Within PBE, beta-trimagnesium diarsenide (space group #164) is found to have an elastic tensor component C<sub>33</sub> of 85.28 GPa, an elastic tensor component C<sub>44</sub> of 18.09 GPa, a ν<sub>VRH</sub> of 0.355, an aggregate compressional wave velocity V<sub>P</sub> of 4.561 km/s, an aggregate shear-wave velocity V<sub>S</sub> of 2.160 km/s and an elastic-constant Debye temperature T<sub>D</sub> of 258.5 K.